First-principles data

Crystal; Space group; System; Functional; Volume of the crystal at 1000 K, by ab initio dynamics [Å³ per atom]
hafnium zirconium nitride HfZr5N4; No. 12; temperature: 1000, phases: crystal; r²SCAN; 14.80